Simulation summary

Calculations on AlCrO6Sb (space group P-42_1m) with r²SCAN yield an E_f of -2.24 eV per atom. Calculations on HfSbTi (space group Pnma) with r²SCAN yield an E_f of -0.59 eV per atom.